DFT results

DFT (LDA) predicts that SbBO<sub>3</sub> (Pna2<sub>1</sub>) has a net moment of 0.00 μB/atom.

r2SCAN+rVV10 predicts that Mg<sub>3</sub>Na<sub>2</sub>C<sub>9</sub>Cl<sub>8</sub> (P-3m1) has a net moment of 0.00 μB/atom.

DFT-r2SCAN predicts that K₃ZnH₅ (I4/mcm, No. 140) has a net moment of 0.00 μB/atom.

r2SCAN+rVV10 predicts that Mg<sub>3</sub>Na<sub>2</sub>Cl<sub>8</sub> (R-3m) has a net moment of 0.00 μB/atom.